formula, case, functional, remark, result
OH-terminated monoclinic HfO₂(1̄11) (2.3 terminal and 2.3 bridging OH nm⁻²), "MoCl5 adsorbed on a full inhibitor layer of aniline (bound by aniline + OH* → C6H6N* + H2O; 4.6 per nm²), A = 1.31 nm², P = 10 Pa", transition-state theory on r2SCAN+rVV10, not checked against measurements; with estimated vibrations, "log10 of the equilibrium site occupancy (fraction of sites) by the intact molecule at 400 °C, neglecting reactions -8.5"
amorphous SiO2 with 4.1 OH per nm², "reaction [C6H5O3P]H* + MoO2Cl2 → [C6H5O3P]MoO2Cl* + HCl at a full inhibitor layer of phenylphosphonic acid (bound by PhPO3H2 + OH* → PC6H6O3* + H2O; 3.4 per nm²), less one molecule per cell,, 1.45 nm² cell, gas at 10 Pa", transition-state theory on optB88-vdW//r2SCAN+rVV10, not checked against measurements; a chelated product may be lower; one patch of a glass that a learned potential made; the slab has a lower form; with estimated vibrations, "log10 of the net rate per site in s⁻¹ at 250 °C, for this reaction in the absence of competing ones 3.2; log10 of the net rate per site in s⁻¹ at 400 °C, for this reaction in the absence of competing ones 2.4; log10 of the net rate per site in s⁻¹ at 550 °C, for this reaction in the absence of competing ones 1.8"
clean (100)-oriented TiN surface, "reaction [C2H2N3]* + Mo(CO)6 → [C2H2N3]Mo(CO)5* + CO at a full inhibitor layer of 1,2,4-triazole (bound by triazole → C2H2N3* + ½ H2; 5.6 per nm²), A = 1.78 nm², P = 10 Pa", transition-state theory on r2SCAN+rVV10, "not checked against measurements; from a constrained structure, not a true saddle; with estimated vibrations", "log10 of the net rate per site in s⁻¹ at 150 °C, for this reaction in the absence of competing ones -8.9; log10 of the net rate per site in s⁻¹ at 250 °C, for this reaction in the absence of competing ones -7.6; log10 of the net rate per site in s⁻¹ at 350 °C, for this reaction in the absence of competing ones -6.6"
clean (0001) facet of Ru, "reaction C7H18NSi* + H2O → SiMe3(NEt2) + OH* at a full inhibitor layer of (diethylamino)trimethylsilane (bound by SiMe3(NEt2) → SiC7H18N* + ½ H2; 1.9 per nm²), A = 1.57 nm², P = 10 Pa", transition-state theory on optB88-vdW//r2SCAN+rVV10, r2SCAN+rVV10 missed its lab check on layers' densities and losses, base-10 logarithm of the reverse rate coefficient in s⁻¹ at 250 °C -0.3; log10 γ (γ = reaction probability per collision) at 250 °C -9.1
clean (111) facet of Cu, "HfCl4 adsorbed on a full inhibitor layer of butylsilane (bound by SiH3(nBu) → SiC4H11* + ½ H2; 6.1 per nm²), less one molecule per cell,, A = 1.48 nm², P = 10 Pa", transition-state theory on r2SCAN+rVV10, not checked against measurements; with estimated vibrations, "log10 of the equilibrium site occupancy (fraction of sites) by the intact molecule at 250 °C, neglecting reactions -8.9"
clean (110) facet of W, "reaction [C6H5FN]* + MoCl5 → Cl* + [C6H5FN]MoCl4* at a full inhibitor layer of FC6H4NH2 (bound by FC6H4NH2 → C6H5NF* + ½ H2; 2.7 per nm²), A = 1.48 nm², P = 10 Pa", transition-state theory on r2SCAN+rVV10, "not checked against measurements; each molecule is taken to wait as the bound ion; from a constrained structure, not a true saddle; the adsorbed precursor is ionized, so this holds only at about one per cell; the product can fall back, so it assumes a further step that takes 1 s; with estimated vibrations", "log10 of the net rate per site in s⁻¹ at 250 °C, for this reaction in the absence of competing ones 0.6; log10 of the net rate per site in s⁻¹ at 400 °C, for this reaction in the absence of competing ones -0.3; log10 of the net rate per site in s⁻¹ at 550 °C, for this reaction in the absence of competing ones -2.8"